Calculated properties

Formula	Case	Functional	Remark	Si 2p3/2 BE (vs. E$_{vac}$ of the adsorbate-free surface, one-point calibration to experiment) [eV]	Si 2p3/2 CLS relative to the substrate component [eV]	Si 2p3/2 BE shift from the substrate line (initial-state part only) [eV]	Relaxation contribution to the Si 2p3/2 chemical shift with respect to the substrate peak [eV]
amorphous SiO2 with 4.1 OH per nm²	Si atom (in Cl2Si; bonded to 2 Cl, and to O and Si of the surface) of reacted SiCl2 (inserted into a surface Si-O bond), coverage 0.69 per nm²	r2SCAN ΔSCF on r2SCAN+rVV10 geometries	its lab check passed, but had no case like this; one small patch, and a learned potential made the glass; the surface is metastable, as it has a lower form; other products may be lower	108.46	-0.40	0.27	-0.67